Calculated properties

[PBEsol] Al1 N3 Sc1 Y1 (space group No. 38): volume = 11.7 Å³/atom
[PBE] Hf1 O6 Pb2 Ti1 (space group No. 99) (remark: doubtful): lattice constant c = 4.300 Å
[rSCAN] C1 Hf4 N5 Zr2 (space group No. 8) (remark: doubtful: it includes the strain energy of another functional's geometry): energy of formation = -1.91 eV/atom
[PET-OMat-S+D3(BJ) (machine-learned potential)] Hf1 O10 Zr4 (space group No. 87), (001) in-plane biaxial strain of +0.75%: energy relative to the unstrained cell = 2.243 meV/atom, mean in-plane stress, positive in tension = 4.337 GPa